First-principles data

formula & symmetry & system & theory & volume [Å³ per atom] \\
\hline
FeGaO$_{3}$ & R32, #155 & at 4 GPa & DFT-PBEsol & 9.6 \\
CuAu-ordered Ga$_{2}$PAs & P-4m2, #115 & +1.6% biaxial strain in the (001) plane & PBE+D3 & 22.4 \\
Mg$_{2}$OS & P-6m2, #187 & at 10 GPa & DFT-PBEsol & 12.4 \\
SiSn & P-6m2, #187 & - & DFT-PBEsol & 26.8 \\
Hf$_{2}$Ag & Cmmm, #65 & - & PET-OMat-S (machine-learned potential) & 20.3 \\
Cd$_{6}$S$_{3}$Se$_{2}$Te & P4/mmm, #123 & - & SevenNet-l3i5 (machine-learned potential) & 23.3 \\
sulphotsumoite (Bi$_{3}$Te$_{2}$S) & - & - & PBE+D3(BJ) & 31.3 \\
TaVSi$_{4}$ & C222, #21 & - & PET-OMat-S (machine-learned potential) & 13.8 \\
HfSn$_{2}$S$_{3}$Se$_{3}$ & P3m1, #156 & - & r2SCAN+D3(BJ)-ATM & 24.6 \\
BaTi$_{2}$SnO$_{6}$ & Fm-3m, #225 & - & DFT-PBE & 12.7 \\
SrAl$_{2}$ZrO$_{6}$ & P4/mmm, #123 & - & PET-OMat-S+D3(BJ) (machine-learned potential) & 10.1 \\
In$_{6}$PNAs$_{4}$ & Pmm2, #25 & +2.4% biaxial strain in the (001) plane & DFT-PBEsol & 25.6 \\
Cd$_{3}$ZnTe$_{4}$ & P3m1, #156 & - & Stillinger-Weber (force field) & 32.4 \\
MgScS2I & I-4m2 & -1.5% biaxial strain in the (001) plane & PET-MAD-S 1.6 (machine-learned potential) & 26.4 \\
YScB2N4 & Cm & - & DFT-PBE & 12.5 \\
Mo$_{2}$Se$_{3}$Te & P-6m2, #187 & P3m1 order with 15% unlike pairs & DFT (LDA) & 20.9 \\
Cd$_{2}$ZnSeTe$_{2}$ & P3m1, #156 & -1.6% biaxial strain in the (10-10) plane & Stillinger-Weber (force field) & 29.2 \\
MgVAsO6 & Cm & at 3 GPa & optB88-vdW & 11.0 \\
Na$_{2}$Bi$_{2}$SO$_{3}$ & Imm2, #44 & at 4 GPa & DFT-PBE & 19.0 \\
InGaPSb & Pmm2 & - & DFT-PBEsol & 26.8 \\
Ba2SrTi3O9 & Cmmm & -2% biaxial strain in the (001) plane & DFT-PBEsol & 12.0 \\
In$_{4}$As$_{3}$N & P-43m, #215 & - & SevenNet-l3i5 (machine-learned potential) & 25.1 \\
GaAlN$_{2}$ & P3m1, #156 & - & DFT (r2SCAN) & 11.1 \\
Y2InN3 & P-3m1 & - & DFT (LDA) & 13.4 \\